Calculated properties

Q: What does r²SCAN+SOC give for YGe2 (I4_1/amd)?
A: The computed band gap is 0.00 eV.
As measured, it has a band gap of 0 eV (Cc (tetragonal), a metal, no gap).

Task: estimate the evGW0@r²SCAN result for Au2ZnSiS3Se (Cm).
Answer: computed band gap 1.92 eV

Q: What does DD-r²SCANH give for C4H8N10O8 (P-1) (+1.5% biaxial strain in the (001) plane)?
A: The computed band gap is 5.38 eV.

Task: estimate the WC result for TlNbF8 (Amm2).
Answer: computed band gap 1.72 eV

Task: estimate the PBEsol result for Ni2V2O7 (C2/c) (on the lattice of Zn2V2O7).
Answer: computed band gap 0.24 eV

Task: estimate the DD-RSH-CAM result for LaAlF6 (Fm-3m) (+2% uniaxial strain along [110]).
Answer: computed band gap 14.05 eV

Q: What does PBE0@PBE give for InAl2Sb3 (Imm2) (+1.5% shear strain between [010] and [100])?
A: The computed band gap is 1.97 eV.

Q: What does DD-PBE0 give for SeO2 (Aea2)?
A: The computed band gap is 3.15 eV.

Q: What does HSE06 give for Sc2Te3 (Fddd) (+1% biaxial strain in the (100) plane)?
A: The computed band gap is 0.72 eV.

Q: What does HSE12 give for K2HgSiTe4 (I-42m)?
A: The computed band gap is 1.81 eV.

Q: What does BEEF-vdW give for Pb2CaNAs (P4/mmm)?
A: The computed band gap is 0.00 eV.

Q: What does GAM give for Sc3Ti3Rh4In6 (Amm2)?
A: The computed band gap is 0.00 eV.

Task: estimate the WC result for CaAgTeF (P4/nmm) (+1% uniaxial strain along [001], other dimensions held).
Answer: computed band gap 1.19 eV

Task: estimate the Hartree-Fock result for Sc2SnTeSe4 (P1).
Answer: computed band gap 6.83 eV

Q: What does r²SCAN+D4 give for C7H6N4S (P-1) (at 0.5 GPa)?
A: The computed band gap is 2.13 eV.

Task: estimate the PBEsol+DMFT result for RhAgP2O8 (C2/m) (+3% biaxial strain in the (001) plane, other dimensions held).
Answer: computed band gap 0.00 eV